| crystal | space group | case | theory | remark | result |
|---|---|---|---|---|---|
| baddeleyite-type HfO$_2$ | - | lanthanum–hydrogen defect pair (La$_{\mathrm{Hf}}$–H$_{\mathrm{i}}$), net spin 1 μB at charge -1 and 0 μB at charge -2, in a metastable form at charge -1 | HSE06 hybrid DFT | one charge is never the lowest (negative U); the host also self-traps holes; such values missed their lab check | spectral width of the emission at T = 0 K (h⁺ capture, initial q = -2) 0.48 eV |
| Si | - | nitrogen interstitial defect (N$_{\mathrm{i}}$), net spin 0 μB at charge +1 and 1 μB at charge 0 | DD-r2SCAN | such values missed their lab check | spectral width of the emission at T = 0 K (h⁺ capture, initial q = 0) 0.13 eV |
| β-Si$_3$N$_4$ | - | rhenium atom occupying a silicon lattice site (Re$_{\mathrm{Si}}$), net spin 1 μB at charge -2 and 0 μB at charge -3 | r2SCAN meta-GGA | one charge is never the lowest (negative U); such values missed their lab check | 0 K emission peak width (FWHM) for capture of a CBM electron by the -2 charge state 0.51 eV; spectral width of the emission at T = 0 K (h⁺ capture, initial q = -3) 0.51 eV |
| GaN | - | manganese atom occupying a gallium lattice site (Mn$_{\mathrm{Ga}}$), net spin 4 μB at charge 0 and 5 μB at charge -1 | DD-r2SCAN | such values missed their lab check | 0 K emission peak width (FWHM) for capture of a CBM electron by the 0 charge state 0.52 eV; spectral width of the emission at T = 0 K (h⁺ capture, initial q = -1) 0.44 eV |
| 4H-SiC | P63mc | Ir on Si's site, on the hexagonal site of Si, net spin 0 μB at charge +1 and 1 μB at charge 0 | r2SCAN meta-GGA | such values missed their lab check | 0 K emission peak width (FWHM) for capture of a CBM electron by the +1 charge state 0.36 eV; spectral width of the emission at T = 0 K (h⁺ capture, initial q = 0) 0.36 eV |
| quartz (SiO$_2$) | #154 | carbon atom occupying an oxygen lattice site (C$_{\mathrm{O}}$), net spin 1 μB at charge +1 and 2 μB at charge 0, in a metastable form at charge +1 | HISS | one charge is never the lowest (negative U); such values missed their lab check | 0 K emission peak width (FWHM) for capture of a CBM electron by the +1 charge state 0.69 eV |
| beta-Ga$_2$O$_3$ | #12 | chromium atom occupying a gallium lattice site (Cr$_{\mathrm{Ga}}$), on the Ga site with 4 O neighbours at a mean 1.84 Å, net spin 1 μB at charge +2 and 2 μB at charge +1, in a metastable form at charge +1 | DD-r2SCAN | such values missed their lab check | 0 K emission peak width (FWHM) for capture of a CBM electron by the +2 charge state 0.64 eV |
| α-Al$_2$O$_3$ | #167 | hydrogen interstitial defect (H$_{\mathrm{i}}$), net spin 1 μB at charge 0 and 0 μB at charge -1 | r2SCAN meta-GGA | one charge is never the lowest (negative U); such values missed their lab check | spectral width of the emission at T = 0 K (h⁺ capture, initial q = -1) 0.85 eV |